Calculated properties

With hybrid DFT (HSE06), we obtain for Ca5Ge2N6 [No. 12] a theoretical VBM–CBM gap of 3.42 eV. With DFT (r2SCAN), we obtain for K2ZrTe3O12 [R-3m] a theoretical VBM–CBM gap of 2.53 eV. Calculations on Ag2GeSbSe4 [No. 31] with hybrid DFT (HSE06) yield a theoretical VBM–CBM gap of 0.00 eV. Calculations on AgRh2S4 [Fd-3m] with hybrid DFT (HSE06) yield a theoretical VBM–CBM gap of 0.00 eV. Calculations on KNa3Ag2P2 [No. 6] with DFT (r2SCAN) yield a theoretical VBM–CBM gap of 1.04 eV. With hybrid DFT (HSE06), we obtain for K2Ni2USe4 [P-1] a theoretical VBM–CBM gap of 1.71 eV. Calculations on Mg6InSn [No. 187] with DFT (r2SCAN) yield a theoretical VBM–CBM gap of 0.00 eV. With r2SCAN+rVV10, we obtain for lead monotelluride [No. 194] a theoretical VBM–CBM gap of 1.28 eV. Measurements on PbTe (phase not stated) find a band gap of 0.3 eV (298 K, from conductivity slope or optical absorption edge, not stated which). With hybrid DFT (HSE06), we obtain for K2SmYS4 [No. 10] (remark: 4f levels left out) a theoretical VBM–CBM gap of 3.20 eV. Calculations on PmSmY2N4 [No. 10] with hybrid DFT (HSE06) (remark: 4f levels left out) yield a theoretical VBM–CBM gap of 0.81 eV. With hybrid DFT (HSE06), we obtain for melilite-type Dy2Be2GeO7 (remark: 4f levels left out) a theoretical VBM–CBM gap of 6.34 eV. Calculations on Ca5TeSe4 [No. 87] with hybrid DFT (HSE06) yield a theoretical VBM–CBM gap of 2.78 eV. Calculations on Rb3Ac2BiS6 [No. 12] with hybrid DFT (HSE06) yield a theoretical VBM–CBM gap of 3.76 eV. With r2SCAN+rVV10, we obtain for TaHTeSe [No. 160] a theoretical VBM–CBM gap of 1.54 eV. With hybrid DFT (HSE06), we obtain for ScCrF5 [No. 14] a theoretical VBM–CBM gap of 4.61 eV. Calculations on Rb2CeAs2O6 [P-3m1] with hybrid DFT (HSE06) yield a theoretical VBM–CBM gap of 2.86 eV.